hybrid DFT (HSE06) gives neutral V_Na in monoclinic MnNaO4 (space group #14) (calculated in a cell of 24 atoms) a theoretical highest occupied to lowest unoccupied eigenvalue gap of 1.510 eV, a total spin magnetic moment of the cell of 1 Bohr magnetons and a largest single-site spin moment (m_max) of 0.488 Bohr magnetons.
DFT (PBEsol) predicts that Ge_Ga in tetragonal SnGaCuSe4 (space group #82) (substituted fraction x = 1/5) has a theoretical highest occupied to lowest unoccupied eigenvalue gap of 0.000 eV.
rev-vdW-DF2 gives Hf2ZrTiAsS7 (space group P1) (middle pair) a theoretical highest occupied to lowest unoccupied eigenvalue gap of 0.000 eV.
B3LYP gives neutral Ti_i in cubic SnTiBa2O6 (space group #225) (calculated in a cell of 40 atoms) a theoretical highest occupied to lowest unoccupied eigenvalue gap of 1.730 eV, a total spin magnetic moment of the cell of 2 Bohr magnetons and a largest single-site spin moment (m_max) of 0.787 Bohr magnetons.
MS-PBEl gives Rb2OsF2Br4 (space group C2/m) a theoretical highest occupied to lowest unoccupied eigenvalue gap of 0.672 eV.
DFT (PBEsol) gives neutral V_Sn (site 6 of 7) in triclinic ordered Sn0.4375Ge0.5625 (space group #1) (calculated in a cell of 32 atoms) a theoretical highest occupied to lowest unoccupied eigenvalue gap of 0.000 eV.
vdW-DF3-opt2 gives monoclinic Zn2Hg2Cd3S7 (space group #8) a theoretical highest occupied to lowest unoccupied eigenvalue gap of 0.157 eV.
r²SCAN+SOC gives triclinic Si7Ge3Sn4 (space group #1) a theoretical highest occupied to lowest unoccupied eigenvalue gap of 0.000 eV.
DFT (r2SCAN) predicts that Zr substituting for Ta in VTaO4 (space group I41md) (1 in 6) has a theoretical highest occupied to lowest unoccupied eigenvalue gap of 0.000 eV.
DD-RSH-CAM predicts that As_Te in cubic Hg3Te2Cl2 (space group #199) (substituted fraction x = 1/8) has a theoretical highest occupied to lowest unoccupied eigenvalue gap of 1.525 eV, a total spin magnetic moment of the cell of 1 Bohr magnetons and a largest single-site spin moment (m_max) of 0.332 Bohr magnetons.
DFT (r2SCAN) gives Cl_Te in orthorhombic PbTe (space group #63) (substituted fraction x = 1/16) a theoretical highest occupied to lowest unoccupied eigenvalue gap of 0.000 eV.
DFT (PBEsol) predicts that neutral V_Fr in cubic TlNaFr2F6 (space group #225) (calculated in a cell of 40 atoms) (remark: doubtful: the cell's symmetry or starting geometry may have kept it from a lower structure) has a theoretical highest occupied to lowest unoccupied eigenvalue gap of 0.000 eV.
DSH predicts that neutral V_Sb in tetragonal Na2FrSbS4 (space group #121) (calculated in a cell of 32 atoms) has a theoretical highest occupied to lowest unoccupied eigenvalue gap of 1.233 eV, a total spin magnetic moment of the cell of 1 Bohr magnetons and a largest single-site spin moment (m_max) of 0.150 Bohr magnetons.
hybrid DFT (HSE06) predicts that Sn_Ga (site 1 of 6) in monoclinic Ga6InP3As4 (space group #8) (substituted fraction x = 1/18) has a theoretical highest occupied to lowest unoccupied eigenvalue gap of 0.000 eV.
hybrid DFT (HSE06) gives Au_Cd in tetragonal SnCdNaKS4 (space group #82) (substituted fraction x = 1/4) a theoretical highest occupied to lowest unoccupied eigenvalue gap of 1.126 eV, a total spin magnetic moment of the cell of 1 Bohr magnetons and a largest single-site spin moment (m_max) of 0.335 Bohr magnetons.
B3LYP predicts that a neutral Pb-on-Cd antisite in K2CdPbO4 (space group P2/m) (32-atom cell) has a theoretical highest occupied to lowest unoccupied eigenvalue gap of 1.580 eV.
DFT (PBEsol) predicts that a neutral Ga vacancy in GaSb (space group R-3m) (28-atom cell) has a theoretical highest occupied to lowest unoccupied eigenvalue gap of 0.000 eV.
DSH gives N_O (2-fold site) in orthorhombic BaO8Cl2 (space group #70) (substituted fraction x = 1/32) a theoretical highest occupied to lowest unoccupied eigenvalue gap of 5.713 eV, a total spin magnetic moment of the cell of 1 Bohr magnetons and a largest single-site spin moment (m_max) of 0.586 Bohr magnetons.
hybrid DFT (HSE06) gives neutral V_F (next to 1 Ni) in a sheet of Bi2NiF8 (calculated in a cell of 33 atoms) a theoretical highest occupied to lowest unoccupied eigenvalue gap of 1.894 eV, a total spin magnetic moment of the cell of 5 Bohr magnetons and a largest single-site spin moment (m_max) of 1.797 Bohr magnetons.
DFT (r2SCAN) gives a neutral Mg-on-Sn antisite (site 1 of 2) in CsRbMgSn (space group Amm2) (32-atom cell) a theoretical highest occupied to lowest unoccupied eigenvalue gap of 0.187 eV.
hybrid DFT (HSE06) gives Pb_Sc (5-fold site) in rhombohedral Zn2Sc2O5 (space group #160) (substituted fraction x = 1/8) a theoretical highest occupied to lowest unoccupied eigenvalue gap of 0.651 eV, a total spin magnetic moment of the cell of 1 Bohr magnetons and a largest single-site spin moment (m_max) of 0.210 Bohr magnetons.
DFT (PBEsol) gives a neutral Ga-on-In antisite (site 1 of 3) in In5GaN6 (space group R3) (24-atom cell) a theoretical highest occupied to lowest unoccupied eigenvalue gap of 0.000 eV.
r²SCANh gives triclinic ordered In0.25Ga0.75P0.25Sb0.75 (space group #1) (remark: doubtful) a theoretical highest occupied to lowest unoccupied eigenvalue gap of 0.048 eV.
DFT (r2SCAN) predicts that trigonal ordered Ga0.75Al0.25As0.125Sb0.875 (space group #156) has a theoretical highest occupied to lowest unoccupied eigenvalue gap of 0.000 eV.
DFT (PBEsol) gives O substituting for As in chalcopyrite CdSnAs2 (space group I-42d) (6.25% O) a theoretical highest occupied to lowest unoccupied eigenvalue gap of 0.000 eV.
DFT-LDA gives Bi substituting for S (site 3 of 4) in Hf3PtS8 (space group C2/m) (1 in 24) a theoretical highest occupied to lowest unoccupied eigenvalue gap of 0.000 eV.
hybrid DFT (HSE06) gives hexagonal ordered Mo0.5W0.5STe (space group #187) a theoretical highest occupied to lowest unoccupied eigenvalue gap of 0.092 eV.
hybrid DFT (HSE06) predicts that Ti_Rh in orthorhombic SnRhCuSe4 (space group #74) (substituted fraction x = 1/4) has a theoretical highest occupied to lowest unoccupied eigenvalue gap of 0.490 eV, a total spin magnetic moment of the cell of 0.997 Bohr magnetons and a largest single-site spin moment (m_max) of 0.869 Bohr magnetons.
hybrid DFT (HSE06) gives monoclinic Cr2Sr3O8 (space group #5) a theoretical highest occupied to lowest unoccupied eigenvalue gap of 2.286 eV and a largest single-site spin moment (m_max) of 0.831 Bohr magnetons.
EV93 predicts that Co_B in cubic BAs (space group #216) (substituted fraction x = 1/27) has a theoretical highest occupied to lowest unoccupied eigenvalue gap of 0.000 eV.
DFT (PBEsol) gives Pb_Rh in rhombohedral RhBO3 (space group #167) (substituted fraction x = 1/8) a theoretical highest occupied to lowest unoccupied eigenvalue gap of 0.000 eV.
DFT (PBEsol) gives B_O (site 2 of 3) in monoclinic AlWO4 (space group #12) (substituted fraction x = 1/24) a theoretical highest occupied to lowest unoccupied eigenvalue gap of 0.184 eV.